Computed values

formula	space group	case	method	remark	result
adsorbed ClF3 on clean anatase-TiO2(101)	-	molecular adsorption, coverage 0.86 nm⁻²	r2SCAN+rVV10	at best metastable, as a reacted form is lower in r2SCAN+rVV10	shortest F-Ti bond length between adsorbate and surface 2.18 Å; shortest Cl-O bond length between adsorbate and surface 2.03 Å; largest change in Cl-F bond length on adsorption 0.138 Å
regular In-O bond near the boundary between an amorphous SiO2 layer and its amorphous InGaZnO4 underlayer (model 2)	-	0.4 Å into the amorphous SiO2 from interface 1, total charge 0, reaction: In-O + H2O → In-OH + H-O	r2SCAN+rVV10	one path at one site in one model; the bonds that change differ from those named; an end point may not be fully relaxed; the start differs between HSE06 and r2SCAN; not checked against measurements	IS energy referenced to the separated reactants, neutral site and gas-phase H2O 0.02 eV
elementary step CH3NH* → CH3N* + H* on the Ni-terminated (100) surface of δ-Ni2Si (axes b < a < c)	-	-	RPBE//rev-vdW-DF2	-	forward activation barrier from the adsorbed reactant 1.56 eV
cubic Ge	#227	uniaxial tension along [111] superimposed on a constant hydrostatic pressure of 4 GPa, other stress components relaxed, stress and strain relative to the hydrostatic state	RPBE	-	true stress at 1% tensile strain 1.35 GPa; true stress at 2.5% tensile strain 3.35 GPa; true stress at 5% tensile strain 6.38 GPa; true stress at 7.5% tensile strain 9.08 GPa; true stress at 10% tensile strain 11.2 GPa; true stress at 12.5% tensile strain 12.8 GPa
bilayer of α-In2Se3-type Ga2S3 (fourfold side up) on α-In2Se3-type Ga2S3 (fourfold side down) sliding from AbBcA BaCcB to AbBcA CbAaC stacking	-	site order: bottom to top, uppercase = anion	r2SCAN+rVV10	not checked against measurements	lattice constant (fixed at the monolayer value) 3.593 Å; magnitude of the electrostatic potential step across a lone α-In2Se3-type Ga2S3 layer on this lattice 1.596 V; change in electrostatic potential difference across the slab (vacuum above minus vacuum below) -43.8 mV; magnitude of ΔP_2D/2 on switching (out-of-plane dipole per unit area) 0.194 pC/m; interlayer BE 16.74 meV Å⁻²; 2D elastic stiffness c11 (single layer) 107.8 N/m
HfCl4 on a hydroxylated hexagonal La2O3(0001) slab with 10.0 surface OH per nm²	-	molecular adsorption, coverage 0.83 nm⁻²	ωB97M-V//r2SCAN+rVV10	not checked against measurements; one of several forms of this termination; the surface is metastable, as it has a lower form; a bond of the surface opens	ΔE_ads (negative means binding) -4.03 eV
a-HfO2 with a surface OH coverage of 6.7 per nm²	-	butanal adsorbed, 1.19 nm² surface unit cell	rev-vdW-DF2//r2SCAN+rVV10	not checked against measurements; one patch of a glass that a learned potential made	energy change on adsorption of the intact molecule (negative if bound) -1.01 eV
CH3NC(CH3)NCH2/Ru(10-11) adsorption system	-	-	rev-vdW-DF2	this method missed its lab check on binding energies	G_ads (harmonic), 10 Pa, 200 °C -2.37 eV; G_ads (harmonic), 10 Pa, 300 °C -2.07 eV; G_ads (harmonic), 10 Pa, 400 °C -1.77 eV
hexagonal WNiP2	#194	structure optimized with r2SCAN	PBEsol + Boltzmann transport with a constant mean free path	the same calculation in r2SCAN missed its lab check	Hall carrier concentration nH at 295 K (from the magnitude of the mean RH) 2.25 ×10²² cm⁻³; carrier Hall mobility normalised to a mean free path of 1 nm at 295 K 1.41 cm2/V·s
O_Al in the topmost plane of θ-CuAl2(001) (Al termination)	-	optimized geometry has O off its nominal site	rev-vdW-DF2	this method missed its lab check on pure metals; metastable, as the impurity lies lower away from the site	E_sub (O from H2O(g) − H2(g), Al to Al(s)) -0.92 eV; segregation energy relative to the equivalent site 4.7 Å below the surface (negative if this site is favored) -0.32 eV
dissociative ionization of gaseous TeH(NCO) by electron impact to give TeH + NCO⁺ + 2 e⁻	-	-	r2SCAN-D4//ωB97X-D3(BJ)	not checked against measurements	0 K thermochemical threshold energy 14.05 eV
cleavage of the Ge–S bond by HF in water for the GeH2(OH)-SGeH3 cluster model of GeS2	-	associative pathway, 3 additional explicit waters, etchant concentration 1 mol/L	r2SCAN-D4/SMD//B3LYP-D4	this method missed its lab check	Gibbs energy of activation at 25 °C taken as the largest increase from the reactants or any preceding minimum 61.1 kJ/mol; log10 of the Eyring rate constant per bond (s⁻¹) at 25 °C and 1 M etchant 2.1
H-covered Si(001)-(2×1) whose reaction site has one Ge atom directly underneath	-	reaction Ge2H6(g) + H* → GeH3* + GeH4(g) (exchange with a surface group; the molecule's Ge atom gives one of its own H atoms to the leaving group, and takes the surface's) at a surface Si atom, surface cell area 2.36 nm²	RPBE//r2SCAN+rVV10	not checked against measurements; the saddle covers only part of the step	energy barrier measured from the adsorbed state 1.31 eV; saddle-point energy relative to the separated reactants 1.69 eV; barrier for the back reaction of the adsorbed products 1.57 eV; energetic span of the reaction path, desorption included (largest rise from any state to a later one) 1.69 eV
wurtzite GaN with Mg on 4.17% of the cation sites and Ge on 4.17% of the cation sites	-	stress-free, one quasi-random Ga44Mg2Ge2N48 cell	LDA	the same calculation in r2SCAN+rVV10 missed its lab check	ordinary component of the high-frequency dielectric tensor, E ⊥ c 5.62; εzz^∞ (z ∥ c) 5.79
Si–O bond scission by H3PO4 in water for the SiH2(OH)–OSiH3 cluster model of hydrogen silsesquioxane (HSQ)	-	associative pathway, 3 additional explicit waters, etchant concentration 1 mol/L	ωB97M-V/SMD//B3LYP-D4	this method missed its lab check	gas-phase electronic contribution to the activation free energy at 25 °C -100.0 kJ/mol; continuum solvation term of the activation Gibbs energy ΔG‡ at 25 °C 89.9 kJ/mol; zero-point correction to the Gibbs free energy barrier at 25 °C 13.6 kJ/mol; thermal enthalpy term in the activation free energy at 25 °C -5.0 kJ/mol; entropy correction (-TΔS) to the Gibbs activation energy at 25 °C 65.1 kJ/mol
reaction Al(EtCp)Cl2* → AlCl2* + (EtCp)* on Al/Co-terminated CoAl(110)	-	-	rev-vdW-DF2	this method missed its lab check; the program warned about an electronic state	forward activation barrier from the adsorbed reactant 0.59 eV; apparent activation barrier, referenced to the gas-phase reactant -2.66 eV